Simulation summary

Formula & Space group & Theory & Result \\
\hline
Al$_{4}$SiC$_{2}$ & Fd$\bar{3}$m & r²SCAN & energy of formation -0.07 eV per atom \\
AlHf$_{2}$O$_{3}$ & P6$_{3}$/mmc & r²SCAN & net moment 0.00 μB per atom \\